Calculated properties

formula, symmetry, theory, remark, result
Cs2LiLa(BO3)2, Pbcm, r2SCAN, -, valence-band separation Ev1 − Ev2 0.00 eV
Ni3Mn(PO4)4, Pm, HSE06, -, maximum absolute local magnetic moment on Mn (atomic-sphere integration) 2.72 Bohr magnetons; maximum absolute local magnetic moment on Ni (atomic-sphere integration) 1.66 Bohr magnetons; maximum absolute local magnetic moment on O (atomic-sphere integration) 0.10 Bohr magnetons
Ag2Au9Al4, P-3m1, r2SCAN, -, DOS at EF with SOC 0.26 per eV per atom
YScAsSe, R3m, r2SCAN, "metallic, and in good metals electrons carry most of the heat", "Pugh ratio (K/G) 1.57; longitudinal sound velocity 5.38 km/s; speed of sound (transverse waves) 3.15 km/s; mean acoustic wave velocity 3.50 km/s; Debye temperature θD 368 K; κph,min 0.81 W/(m K)"
GdScGeH, I4/mmm, r2SCAN, -, partial DOS of Gd 5d states at EF per eV and Gd atom 0.20; partial DOS of Gd 4f states at EF per eV and Gd atom 0.028; partial DOS of Sc 3d states at EF per eV and Sc atom 0.64; partial DOS of Ge 4s states at EF per eV and Ge atom 0.006; partial DOS of Ge 4p states at EF per eV and Ge atom 0.19; partial DOS of H 1s states at EF per eV and H atom 0.021
Zr3C2O, C2/m, r2SCAN, -, modulus of rigidity (G) 152 GPa; Young's modulus E 371 GPa; negative ratio of transverse to axial strain 0.22; D_calc 6.79 g/cm^3; bulk modulus 220 GPa; universal anisotropy 0.05
ordered Hg0.25Cd0.75Te, P-43m, r2SCAN+rVV10 shifted to the HSE06 gap, -, long-wavelength index of refraction 2.86; ε∞ 8.18; index of refraction at 589 nm 3.19; energy at which direct absorption first reaches 1 per micrometre 1.15 eV; computed absorption onset relative to the band gap 0.03 eV; energy at which direct absorption first reaches 10 per micrometre 2.34 eV
C17H13F4NO, P-1, r2SCAN+rVV10, -, shortest C–H bond length 1.08 Å; shortest C–N bond length 1.28 Å; shortest C–F bond length 1.35 Å; shortest C–O bond length 1.35 Å; smallest carbon–carbon separation d_min 1.38 Å
Ca3CuZn3, C2/m, r2SCAN, -, compression modulus 42 GPa
Co3Pd3Pt2, Cmmm, r2SCAN, -, formation energy -0.06 eV per atom
WSeS, P-3m1, r2SCAN+rVV10 shifted to the HSE06 gap, -, long-wavelength index of refraction 3.41; ε∞ 11.6; index of refraction at 589 nm 4.13; long-wavelength refractive-index anisotropy 0.699; Δn at 589 nm 1.380; energy at which direct absorption first reaches 1 per micrometre 1.95 eV
RuMo2Se4, P1, r2SCAN shifted to the HSE06 gap, -, "index of refraction at 589 nm along a principal axis tilted 38° from b 3.68; n(589 nm) at 28° from the a axis 3.82; n (λ = 589 nm, E at 52° to c) 3.91"
La2CrSi2, C2/m, r2SCAN, -, smallest silicon–silicon separation d_min 2.46 Å; shortest Cr–Si bond length 2.62 Å; shortest La–Si bond length 3.15 Å
V7Ga3, C2/m, r2SCAN, -, average volume of vanadium atoms by Bader partitioning 12.6 Å3; average volume of gallium atoms by Bader partitioning 17.3 Å3
CaRh2Ge2, I4/mmm, r2SCAN, -, partial DOS of Ca 3d states at EF per eV and Ca atom 0.19; partial DOS of Rh 4d states at EF per eV and Rh atom 0.28; partial DOS of Ge 4s states at EF per eV and Ge atom 0.033; partial DOS of Ge 4p states at EF per eV and Ge atom 0.21
Pb2TeI2, P-3m1, r2SCAN shifted to the HSE06 gap+SOC, -, computed absorption onset relative to the band gap 0.08 eV; energy at which direct absorption first reaches 10 per micrometre 2.04 eV; α_direct at λ = 589 nm 15 per μm; η_max of an ideal 0.5 μm thick solar cell (direct transitions only) 30.3 %